When SeS3 [P1] is calculated with LDA, the highest zone-centre vibration of the computed cell is 549.4 cm⁻¹.
We ran r2SCAN+D3(BJ) on the bismuth sulfide Bi2S3 [C2/c] and found that its highest zone-centre vibration of the computed cell is 295.5 cm⁻¹.